Calculated properties

[ωB97M-V//ωB97X-D3(BJ)] the gas-phase ligand exchange Ru(CH3)Cp(CO)2 + AlCl3 → Ru(CH3)Cl(CO)2 + AlCpCl2: Eckart tunneling coefficient of the highest-lying transition state at 100 °C = 1, Eckart tunneling coefficient of the highest-lying transition state at 200 °C = 1, Eckart tunneling coefficient of the highest-lying transition state at 300 °C = 1, Eckart tunneling coefficient of the highest-lying transition state at 400 °C = 1
[ωB97M-V//ωB97X-D3(BJ)] protonolysis reaction IrCl3(g) + H2O2(g) → Ir(OOH)Cl2(g) + HCl(g): Eckart tunneling coefficient of the highest-lying transition state at 100 °C = 1, Eckart tunneling coefficient of the highest-lying transition state at 200 °C = 1, Eckart tunneling coefficient of the highest-lying transition state at 300 °C = 1, Eckart tunneling coefficient of the highest-lying transition state at 400 °C = 1
[ωB97M-V//ωB97X-D3(BJ)] metathesis reaction SiH2(CH3)2 + AlH3 → SiH3CH3 + AlH2(CH3) in the gas phase: Eckart tunneling coefficient of the highest-lying transition state at 100 °C = 1.1, Eckart tunneling coefficient of the highest-lying transition state at 200 °C = 1, Eckart tunneling coefficient of the highest-lying transition state at 300 °C = 1, Eckart tunneling coefficient of the highest-lying transition state at 400 °C = 1
[ωB97M-V//ωB97X-D3(BJ)] gas-phase oxidative addition Cu(hfac) + H2O → CuH(hfac)(OH), hfac: hexafluoroacetylacetonate: Eckart tunneling coefficient of the highest-lying transition state at 100 °C = 1, Eckart tunneling coefficient of the highest-lying transition state at 200 °C = 1, Eckart tunneling coefficient of the highest-lying transition state at 300 °C = 1, Eckart tunneling coefficient of the highest-lying transition state at 400 °C = 1
[ωB97M-V//ωB97X-D3(BJ)] the gas-phase ligand exchange ScBr3 + SiCl4 → ScBr2Cl + SiBrCl3: Eckart tunneling coefficient of the highest-lying transition state at 100 °C = 1, Eckart tunneling coefficient of the highest-lying transition state at 200 °C = 1, Eckart tunneling coefficient of the highest-lying transition state at 300 °C = 1, Eckart tunneling coefficient of the highest-lying transition state at 400 °C = 1
[ωB97M-V//ωB97X-D3(BJ)] the gas-phase protolysis BCl3 + CH3CH2OH → BCl2OCH2CH3 + HCl: Eckart tunneling coefficient of the highest-lying transition state at 100 °C = 2, Eckart tunneling coefficient of the highest-lying transition state at 200 °C = 1.5, Eckart tunneling coefficient of the highest-lying transition state at 300 °C = 1.3, Eckart tunneling coefficient of the highest-lying transition state at 400 °C = 1.2
[ωB97M-V//ωB97X-D3(BJ)] protonolysis reaction GeH4(g) + PH3(g) → GeH3PH2(g) + H2(g): Eckart tunneling coefficient of the highest-lying transition state at 100 °C = 22, Eckart tunneling coefficient of the highest-lying transition state at 200 °C = 4.1, Eckart tunneling coefficient of the highest-lying transition state at 300 °C = 2.4, Eckart tunneling coefficient of the highest-lying transition state at 400 °C = 1.8
[ωB97M-V//ωB97X-D3(BJ)] metathesis reaction SnCl2 + Al(C2H5)3 → Sn(C2H5)Cl + Al(C2H5)2Cl in the gas phase: Eckart tunneling coefficient of the highest-lying transition state at 100 °C = 1, Eckart tunneling coefficient of the highest-lying transition state at 200 °C = 1, Eckart tunneling coefficient of the highest-lying transition state at 300 °C = 1, Eckart tunneling coefficient of the highest-lying transition state at 400 °C = 1
[ωB97M-V//ωB97X-D3(BJ)] MoOCl4 + HCOOH → Mo(HCOO)(OH)Cl4 (addition, gas phase): Eckart tunneling coefficient of the highest-lying transition state at 100 °C = 1, Eckart tunneling coefficient of the highest-lying transition state at 200 °C = 1, Eckart tunneling coefficient of the highest-lying transition state at 300 °C = 1, Eckart tunneling coefficient of the highest-lying transition state at 400 °C = 1
[ωB97M-V//ωB97X-D3(BJ)] gas-phase ligand exchange MoO2(acac)2 + AlCl3 → MoO2(acac)Cl + Al(acac)Cl2, acac: acetylacetonate: Eckart tunneling coefficient of the highest-lying transition state at 100 °C = 1, Eckart tunneling coefficient of the highest-lying transition state at 200 °C = 1, Eckart tunneling coefficient of the highest-lying transition state at 300 °C = 1, Eckart tunneling coefficient of the highest-lying transition state at 400 °C = 1
[ωB97M-V//ωB97X-D3(BJ)] metathesis reaction SiBr4 + TiCl4 → SiBr3Cl + TiBrCl3 in the gas phase: Eckart tunneling coefficient of the highest-lying transition state at 100 °C = 1, Eckart tunneling coefficient of the highest-lying transition state at 200 °C = 1, Eckart tunneling coefficient of the highest-lying transition state at 300 °C = 1, Eckart tunneling coefficient of the highest-lying transition state at 400 °C = 1
[ωB97M-V//ωB97X-D3(BJ)] protonolysis reaction SiH(CH3)3(g) + CH3SH(g) → Si(CH3)3(SCH3)(g) + H2(g): Eckart tunneling coefficient of the highest-lying transition state at 100 °C = 2.4, Eckart tunneling coefficient of the highest-lying transition state at 200 °C = 1.7, Eckart tunneling coefficient of the highest-lying transition state at 300 °C = 1.4, Eckart tunneling coefficient of the highest-lying transition state at 400 °C = 1.3
[ωB97M-V//ωB97X-D3(BJ)] protonolysis reaction NiCl2(g) + HBr(g) → NiBrCl(g) + HCl(g): Eckart tunneling coefficient of the highest-lying transition state at 100 °C = 1, Eckart tunneling coefficient of the highest-lying transition state at 200 °C = 1, Eckart tunneling coefficient of the highest-lying transition state at 300 °C = 1, Eckart tunneling coefficient of the highest-lying transition state at 400 °C = 1
[ωB97M-V//ωB97X-D3(BJ)] the gas-phase addition MoO2Cl2 + HCOOH → MoO(HCOO)(OH)Cl2: Eckart tunneling coefficient of the highest-lying transition state at 100 °C = 1, Eckart tunneling coefficient of the highest-lying transition state at 200 °C = 1, Eckart tunneling coefficient of the highest-lying transition state at 300 °C = 1, Eckart tunneling coefficient of the highest-lying transition state at 400 °C = 1
[ωB97M-V//ωB97X-D3(BJ)] protonolysis reaction PtF6(g) + HI(g) → PtF5I(g) + HF(g): Eckart tunneling coefficient of the highest-lying transition state at 100 °C = 1, Eckart tunneling coefficient of the highest-lying transition state at 200 °C = 1, Eckart tunneling coefficient of the highest-lying transition state at 300 °C = 1, Eckart tunneling coefficient of the highest-lying transition state at 400 °C = 1
[ωB97M-V//ωB97X-D3(BJ)] gas-phase reaction Ru(acac)2(CO)2 + C6H5OH → Ru(OC6H5)(acac)(CO)2 + Hacac, second reactant: a molecular model of a phenolic hydroxyl; surface modeled: an oxidised carbon mask, or a resist; Hacac: acetylacetone (enol), acac: acetylacetonate: Eckart tunneling coefficient of the highest-lying transition state at 100 °C = 1, Eckart tunneling coefficient of the highest-lying transition state at 200 °C = 1, Eckart tunneling coefficient of the highest-lying transition state at 300 °C = 1, Eckart tunneling coefficient of the highest-lying transition state at 400 °C = 1
[ωB97M-V//ωB97X-D3(BJ)] gas-phase reaction (CH3C5H4)Rh(C6H8) + CH3SH → Rh(CH3S)(C6H8) + CH3C5H5, MeCpH: 1-methylcyclopentadiene, chd: 1,3-cyclohexadiene: Eckart tunneling coefficient of the highest-lying transition state at 100 °C = 1, Eckart tunneling coefficient of the highest-lying transition state at 200 °C = 1, Eckart tunneling coefficient of the highest-lying transition state at 300 °C = 1, Eckart tunneling coefficient of the highest-lying transition state at 400 °C = 1
[ωB97M-V//ωB97X-D3(BJ)] metathesis reaction RhF6 + Zn(C2H5)2 → Rh(C2H5)F5 + Zn(C2H5)F in the gas phase: Eckart tunneling coefficient of the highest-lying transition state at 100 °C = 1, Eckart tunneling coefficient of the highest-lying transition state at 200 °C = 1, Eckart tunneling coefficient of the highest-lying transition state at 300 °C = 1, Eckart tunneling coefficient of the highest-lying transition state at 400 °C = 1
[ωB97M-V//ωB97X-D3(BJ)] gas-phase insertion TaH3Cp2 + GeH2 → TaH2(GeH3)Cp2: Eckart tunneling coefficient of the highest-lying transition state at 100 °C = 1, Eckart tunneling coefficient of the highest-lying transition state at 200 °C = 1, Eckart tunneling coefficient of the highest-lying transition state at 300 °C = 1, Eckart tunneling coefficient of the highest-lying transition state at 400 °C = 1
[ωB97M-V//ωB97X-D3(BJ)] protonolysis reaction SiHCl(CH3)2(g) + HCl(g) → SiHCl2CH3(g) + CH4(g): Eckart tunneling coefficient of the highest-lying transition state at 100 °C = 1.2, Eckart tunneling coefficient of the highest-lying transition state at 200 °C = 1.1, Eckart tunneling coefficient of the highest-lying transition state at 300 °C = 1.1, Eckart tunneling coefficient of the highest-lying transition state at 400 °C = 1
[ωB97M-V//ωB97X-D3(BJ)] gas-phase ligand exchange Mo(CH2CHCH2)Cp(CO)2 + Al(C2H5)3 → Mo(C2H5)Cp(CO)2 + Al(CH2CHCH2)(C2H5)2: Eckart tunneling coefficient of the highest-lying transition state at 100 °C = 1, Eckart tunneling coefficient of the highest-lying transition state at 200 °C = 1, Eckart tunneling coefficient of the highest-lying transition state at 300 °C = 1, Eckart tunneling coefficient of the highest-lying transition state at 400 °C = 1
[ωB97M-V//ωB97X-D3(BJ)] ligand exchange V(N(CH3)2)4 + SiH2Cl2 → V(N(CH3)2)3Cl + SiH2ClN(CH3)2 in the gas phase: Eckart tunneling coefficient of the highest-lying transition state at 100 °C = 1, Eckart tunneling coefficient of the highest-lying transition state at 200 °C = 1, Eckart tunneling coefficient of the highest-lying transition state at 300 °C = 1, Eckart tunneling coefficient of the highest-lying transition state at 400 °C = 1
[ωB97M-V//ωB97X-D3(BJ)] gas-phase abstraction WH2Cp2 + Br → WHCp2 + HBr: Eckart tunneling coefficient of the highest-lying transition state at 100 °C = 1, Eckart tunneling coefficient of the highest-lying transition state at 200 °C = 1, Eckart tunneling coefficient of the highest-lying transition state at 300 °C = 1, Eckart tunneling coefficient of the highest-lying transition state at 400 °C = 1
[ωB97M-V//ωB97X-D3(BJ)] gas-phase protolysis W((CH3)3CN)2(N(CH3)2)2 + N2H4 → W((CH3)3CN)2(N(CH3)2)(NH2NH) + HN(CH3)2: Eckart tunneling coefficient of the highest-lying transition state at 100 °C = 3.2, Eckart tunneling coefficient of the highest-lying transition state at 200 °C = 2.1, Eckart tunneling coefficient of the highest-lying transition state at 300 °C = 1.6, Eckart tunneling coefficient of the highest-lying transition state at 400 °C = 1.4